Computed values

With PBE+D3(BJ), we obtain for a two-dimensional crystal of monoclinic WMo₂S₆ in #8 (2 layers) (remark: doubtful) an ionization energy of 5.3 eV.
Calculations on the (001) surface of β-MoB in Cmcm (10.7 Å film) with r2SCAN+rVV10 (remark: doubtful: it includes the strain energy of another functional's geometry) yield a surface energy of 3.9 J/m².
With AM05, we obtain for the neutral Zr vacancy (V_Zr) in orthorhombic ZrTiH₂ in #47 (32-atom cell, from the pure elements) (remark: doubtful: it includes the strain energy of another functional's geometry) a formation energy of 2.8 eV.
Calculations on a Nb atom occupying a W lattice site (Nb_W) in trigonal WMoSe₂Te₂ in #156 (1 in 4) with GGA-PBE yield a theoretical gap between filled and empty levels of 0.000 eV.
Calculations on GeSc2SeS3 in Imm2 with GGA-PBE yield a formation energy of -1.3 eV per atom.
With GGA-PBEsol, we obtain for Sn substituting for Sc in ScInAl2N4 in I-4 (1 in 4) a lattice constant a of 4.693 Å, a lattice constant c of 9.146 Å, a mean distance from the doped site to its 4 nearest neighbours of 2.134 Å and a change in volume per atom of 1.184 %.
Calculations on rutile MgF2 in P42/mnm with HSE06@PBE yield a theoretical band gap of 9.3 eV. Experiment gives it a band gap of 12.2 eV.
With revPBE, we obtain for tetragonal YPtZn(110) in #107 (9.9 Å film) a work function of 2.8 eV.
Calculations on orthorhombic Pd₂SiGe in #26 with PET-MAD-S 1.6 (machine-learned potential) yield a transverse speed of sound in a polycrystal of 2.608 km/s and an elastic Debye temperature of 348.4 K.
Calculations on rhombohedral InAlS₃(101̄0) in #148 (5.5 Å film) with DFT-LDA (remark: doubtful: it includes the strain energy of another functional's geometry) yield a surface energy of 0.5 J/m².
Calculations on the (010) surface of Zn6SSe5 in Cm (12.1 Å film) with GLLB-SC yield a theoretical smallest direct gap of 3.016 eV.
Calculations on hexagonal NbMoN₂(112̄0) in #187 (8.9 Å film) with GGA-PBE yield a theoretical band gap of 0.0 eV.
Calculations on a P atom occupying a Si lattice site (P_Si) (site 1 of 5) in trigonal SnSi₅C₆ in #156 (1 in 15) with GGA-PBE yield a lattice constant a of 3.166 Å, a lattice constant c of 15.68 Å, a mean distance from the doped site to its 4 nearest neighbours of 1.842 Å and a change in volume per atom of -0.620 %.
With DFT-LDA, we obtain for the (010) surface of SrMgF4 in Cmc21 (7.4 Å film) (remark: doubtful: it includes the strain energy of another functional's geometry) a surface energy of 0.6 J/m².
With SevenNet-0 (machine-learned potential), we obtain for orthorhombic SnHf₃O₈ in #71 a formation energy of -3.1 eV per atom.
Calculations on the neutral As vacancy (V_As) in hexagonal Li₃As in #191 (32-atom cell, As-rich) with PBE+D3(BJ) (remark: doubtful: it includes the strain energy of another functional's geometry) yield a formation energy of 3.8 eV.